When Ga7N2P2As3 [R3m] (+0.75% biaxial strain in the (0001) plane) is calculated with PET-OMat-S (machine-learned potential) (remark: without LO-TO splitting), the highest-frequency Γ mode without LO–TO splitting is 558 cm-1.
When SnGeSi8 [R3m, No. 160] is calculated with GGA-PBEsol (remark: without LO-TO splitting), the highest-frequency Γ mode without LO–TO splitting is 488 cm-1.
We ran PET-MAD-S 1.6+D3(BJ) (machine-learned potential) on LaH2I [R-3m, No. 166] (shear strain of +1.5% between the [11-20] and [1-100] directions) (remark: without LO-TO splitting) and found that its highest-frequency Γ mode without LO–TO splitting is 1032 cm-1.
We ran LDA on fluorite-type AuAl2 (remark: without LO-TO splitting) and found that its highest-frequency Γ mode without LO–TO splitting is 270 cm-1.
When AgCuGa2Se4 [I-42m] is calculated with PET-OMAD-S (machine-learned potential) (remark: without LO-TO splitting), the highest-frequency Γ mode without LO–TO splitting is 250 cm-1.
When K2Ag2TiS4 [C222, No. 21] is calculated with PET-MAD-S 1.6 (machine-learned potential) (remark: without LO-TO splitting), the highest-frequency Γ mode without LO–TO splitting is 398 cm-1.
When Hf3Pd [P4/mmm, No. 123] is calculated with optPBE-vdW (remark: without LO-TO splitting), the highest-frequency Γ mode without LO–TO splitting is 151 cm-1.
We ran SevenNet-l3i5 (machine-learned potential) on BaCdAu2Zn [F222, No. 22] (remark: without LO-TO splitting) and found that its highest-frequency Γ mode without LO–TO splitting is 111 cm-1.